Calculated properties

With HISS, we obtain for a F–vacancy defect pair (F_C–v_Si) in 4H-SiC (on the hexagonal site of C and the quasi-cubic site of Si, magnetic moment 0 μB at charge -1 and 1 μB at charge -2, metastable configuration at charge -2) (remark: such barriers missed their lab check, and real ones can be far lower) a nonradiative electron capture barrier in the Marcus approximation, charge state -1 before capture of 0.00 eV and a Marcus barrier for hole capture in charge state -2 of 2.11 eV.
Calculations on the gas-phase dissociative ionization e⁻ + AsH2(NHtBu) → AsH2 + NHtBu⁺ (rearranged) + 2 e⁻ with ωB97M-V//ωB97X-D3(BJ) (remark: not checked against measurements) yield a thermochemical onset at 0 K of 7.41 eV.
Calculations on the aqueous cleavage of the Si-O bond of Si(OH)3-OC2H5 (a cluster model of deposited SiO2) by HF2⁻ (1 M etchant, 3 more waters treated explicitly, associative channel) with PBE0-D3(BJ)/SMD//B3LYP-D4 (remark: this method missed its lab check) yield a Gibbs free energy of association of the separated reactants into the reactant complex at 25 °C of 5.8 kJ mol⁻¹, a Gibbs free energy of the first transition state (Si-F bond formation and H transfer) relative to the separated reactants at 25 °C of 52.5 kJ mol⁻¹, a relative Gibbs energy of intermediate 1 (adduct, 25 °C, separated reactants = 0) of 36.1 kJ mol⁻¹, a Gibbs energy ΔG at 25 °C of transition state 2 (2 hydrogen transfers) referenced to infinitely separated reactants of 48.3 kJ mol⁻¹, a ΔG(IM2) relative to isolated reactants (adduct, T = 25 °C) of 32.7 kJ mol⁻¹ and a relative Gibbs energy of the post-reaction complex (25 °C, separated reactants as zero) of -8.7 kJ mol⁻¹.
Calculations on H₂O* → OH* + H* on Ni/Si-terminated NiSi(111) with RPBE//rev-vdW-DF2 yield an activation barrier relative to the adsorbed reactant of 0.34 eV and an E_TS relative to the gas-phase reactant of 0.13 eV.
Calculations on the hcp Ru(0001) / NiAl(110) (CsCl type) junction (bottom-up layer order, 13:7 surface-cell ratio, up to 1.1% applied strain, close-packed rows parallel) with r2SCAN (remark: an idealized interface) yield an areal Bader charge density of the bottom Ru of -5.1 e/nm² and a net Bader charge per unit area on the top NiAl of 5.1 e/nm².
With LAK on r²SCAN geometries, we obtain for an In atom (bonded to 5 O; 2.85 Å from the defect) at interstitial H (charge +1; as a hydroxyl; nearest metals Zn at 2.4 Å, Zn at 2.4 Å, In at 2.7 Å, In at 2.8 Å and In at 2.8 Å) in amorphous oxide with a metal composition of In:Ga:Zn = 2:1:3 (remark: such values missed their lab check, which had only other elements; a learned potential made the glass) a C_Q(¹¹⁵In) of -237 MHz.
Calculations on the etch step (*N)3Si(NH2) + HF(g) + H2O(g) → (*N)3SiF + H2O(g) + NH3(g) (HF replacing NH2, with H2O as the proton's relay) on amorphous Si₃N₄ slab bearing 4.3 NH₂ and 4.3 NH per square nanometer of surface (scission of the 1.72 Å bond at the Si with starting Si-N bonds of 1.72, 1.75, 1.77 and 1.77 Å, in-plane cell area 1.16 nm²) with RPBE//r²SCAN+rVV10 (remark: not checked against measurements; one patch of a glass that a learned potential made; one site of one small amorphous model; the surface is metastable, as it has a lower form) yield an E_coads (both molecules before reaction, negative when bound) of -0.73 eV.
With ωB97M-V without VV10//ωB97X-D3(BJ), we obtain for gaseous MnOBr2 (name: dibromooxomanganese) (remark: not checked against measurements) an orientationally averaged static electronic polarizability of 12.0 Å³.
Calculations on an O atom (neighbours Ga at 1.89 Å (which has 4 O), Ga at 1.91 Å (4 O), Zn at 2.06 Å (5 O), Zn at 2.11 Å (4 O)) in amorphous oxide with a metal composition of In:Ga:Zn = 1:3:6 (quenched structure 1, no defects) with LAK ΔSCF on r²SCAN geometries (remark: not checked against measurements; a learned potential made the glass) yield a ΔBE(O 1s) relative to the O mean in the defect-free film of 0.58 eV.
Calculations on EtOH/Rh(111) (clean surface) (molecular adsorbate, areal density 1.01 nm⁻²) with r²SCAN+rVV10 yield a shortest O-Rh bond length between adsorbate and surface of 2.23 Å, a largest change in C-O bond length on adsorption of 0.027 Å, a largest change in C-H bond length on adsorption of 0.012 Å and a largest change in O-H bond length on adsorption of 0.010 Å.
With DLPNO-CCSD(T)/CBS//B3LYP-D4 plus ωB97M-V/SMD solvation, we obtain for the aqueous reaction H3PO4 + S(GeH3)(GeH2OH) → P(O)(OH)2(OGeH2OH) + SH(GeH3) (undissociated molecules at 1 mol/L in pure water, no explicit solvent) (remark: checked against only a few measurements) a Gibbs free energy of reaction at 25 °C of 3.7 kJ mol⁻¹.
With r²SCAN + spin-orbit coupling + Boltzmann transport with a constant relaxation time, we obtain for HfRhGe (space group No. 189) (r2SCAN-relaxed structure) (remark: the same calculation in r2SCAN missed its lab check on Hall coefficients for a constant mean free path) a weak-field ordinary Hall coefficient at 295 K with the magnetic field along the a axis of 1.55 ×10⁻¹⁰ m³/C, a weak-field ordinary Hall constant at 295 K for a c-axis field (positive if hole-like) of 5.41 ×10⁻¹⁰ m³/C and an orientationally averaged weak-field ordinary Hall coefficient at 295 K of 2.84 ×10⁻¹⁰ m³/C.
With HISS, we obtain for O interstitial in an amorphous In-Ga mixed oxide (In:Ga = 1:2 by moles of metal) (site with a peroxide configuration at q = 0, O–Ga and O–In bonds of 1.95 and 2.20 Å on one O and 2.02 and 2.17 Å on the other, respectively) (remark: a learned potential made the glass; not checked against measurements, and a related check on crystals missed; a single hole may be bound too weakly; one site in one model) a U_eff of -0.83 eV.
Calculations on wurtzite AlN doped with 16.7% La on the cation sites ((0001)-oriented film at -3% biaxial strain, single Al₄₀La₈N₄₈ special quasirandom structure) with r²SCAN+rVV10 (remark: this method missed its lab check) yield a thickness-mode electromechanical coupling coefficient kt² of 1.4 %.
With PBEsol, we obtain for monoclinic HfO₂, space group P21/c, doped with zinc (9.38% of cation sites) and containing 4.69% compensating oxygen vacancies (0 GPa, Hf₂₉Zn₃O₆₁ quasirandom supercell, single configuration) a one third of the trace of the static dielectric tensor at fixed strain of 17.9, a minimum principal static dielectric constant (clamped, constant strain) of 15.7, an intermediate principal clamped static permittivity ε^S of 18.9 and a largest principal static dielectric constant at fixed strain of 19.1.
With DD-PBE0, we obtain for interstitial O in a non-crystalline In-Ga-Zn mixed oxide (In:Ga:Zn = 1:4:1 by moles of metal) (at a site where it rests at charge 0 as a peroxide ion, with O bonded to Zn at 1.96 Å, Ga at 2.08 Å, and O bonded to Ga at 1.88 Å, Zn at 2.08 Å, Fermi level at the conduction band minimum, against ½O2) (remark: a learned potential made the glass; not checked against measurements, and a related check on crystals missed; one site in one model) a formation energy in charge state 0 of 0.69 eV and a formation energy in charge state -2 of -1.90 eV.
With r²SCAN+rVV10, we obtain for an unsupported (111) nanosheet comprising 5 cationic layers of orthorhombic Pca21-HfO₂ (polar c axis, coverage of 1 HF per 45 Å² on each face) (remark: not checked against measurements) a projection of the mid-slab polar displacement onto its bulk direction, normalized by the bulk magnitude of 73 %, a modulus of the in-plane polar displacement u_IP (cations relative to anions, slab centre) of 0.212 Å and a mid-slab polar offset of cations from anions in the direction of the positive surface of 0.066 Å.
With DD-PBE0, we obtain for chlorine incorporated in place of oxygen in an amorphous oxide of In, Ga and Zn in the atomic ratio 5:1:6 (at the oxygen site bound to zinc at 1.90 and 1.93 Å and to indium at 2.09 Å before defect formation) (remark: a learned potential made the glass; not checked against measurements; one site in one model; includes a lasting rearrangement of the glass) an incorporation energy of ½Cl₂ into the O vacancy (initial charge 0, final charge +1, Fermi energy at the CBM, negative if exothermic) of -1.84 eV and an incorporation energy of ½Cl₂ into the O vacancy (initial charge +2, final charge +1, Fermi energy at the CBM, negative if exothermic) of -2.17 eV.
Calculations on an In atom (bonded to 6 O at 2.12 to 2.24 Å) in amorphous In-Ga-Zn oxide (In:Ga:Zn = 1:1:2) (defect-free, quenched sample 5) with r2SCAN (remark: such values missed their lab check, which had only other elements; a learned potential made the glass) yield a C_Q(¹¹⁵In) of 147 MHz and an asymmetry parameter of the nuclear quadrupole interaction of 0.42.
Calculations on the Si-N cleavage reaction in silicon nitride wet etching by aqueous HF₂⁻ (model cluster Si(NH₂)₂F-NHSiH₃) (1 further explicit water, etchant at 1 mol/L, associative path) with r²SCAN-D4/SMD//B3LYP-D4 (remark: this method missed its lab check; in ωB97M-V/SMD it lies below a neighboring minimum, so is no barrier from that side; with so few waters the separated reactants lie too high, so the etchant seems too reactive) yield a Gibbs energy ΔG at 25 °C of transition state 2 (2 hydrogen transfers) referenced to infinitely separated reactants of 1.9 kJ mol⁻¹, a G(TS4) − G(separated reactants) for H transfer at 25 °C of 7.2 kJ mol⁻¹ and a relative free energy of TS6 (Si-N scission, 25 °C, isolated reactants = 0) of 20.9 kJ mol⁻¹.
With PBE0-D3(BJ)//ωB97X-D3(BJ), we obtain for the gas-phase dissociative ionization e⁻ + ZrCl4(NHMe2) → ZrCl4 + HNMe2⁺ + 2 e⁻ (remark: not checked against measurements) a thermochemical onset at 0 K of 9.10 eV.
Calculations on the reaction Al(Me-amd)(C2H5)2* → Al(C2H5)2* + Me-amd* on Al-terminated θ-CuAl2(001) (Me-amd: N,N'-dimethylacetamidinate) with harmonic transition-state theory on rev-vdW-DF2 (remark: this method missed its lab check on barriers; a lower path, on which other bonds change too, may exist; DFT didn't follow the whole path) yield a log10 of the forward rate constant in s⁻¹ at 200 °C of -1.0, a log10 of the forward rate constant in s⁻¹ at 300 °C of 1.6, a log10 of the forward rate constant in s⁻¹ at 400 °C of 3.5, a log10 of the reverse rate constant in s⁻¹ at 300 °C, per site at unit coverages of 2.0 and a log10 of the reaction probability per incident gas molecule at 300 °C of -5.0.
With HSE06 on r²SCAN geometries, we obtain for S substituting for As at the As-core 60° perfect dislocation in GaAs (space group No. 216) (Burgers vector 1/2⟨110⟩, line along ⟨110⟩, glide plane (111), core structure: glide set, with a 5/7 ring and a single period, one defect per 16.0 Å of line) (remark: not checked against measurements) a stable q (core site, E_F − E_V = E_g/2) of 1 e and a most stable charge state in the bulk with the Fermi level at mid-gap of 1 e.
With LAK with a full core hole on r²SCAN geometries, we obtain for an O atom (of a hydroxyl; neighbours In at 2.13 Å (which has 5 O), In at 2.25 Å (6 O), In at 2.53 Å (6 O); H at 0.978 Å; 0.98 Å from the defect) at interstitial H (charge +1; as a hydroxyl; nearest metals In at 2.4 Å, In at 2.6 Å, In at 2.7 Å, Zn at 2.7 Å and In at 3.1 Å) in amorphous In-Ga-Zn oxide (In:Ga:Zn = 4:1:1) (remark: such values missed their lab check; a learned potential made the glass) an O K-edge absorption onset shift relative to the same atom without the defect of 2.44 eV and an O K-edge absorption centroid shift relative to the same atom without the defect of 1.02 eV.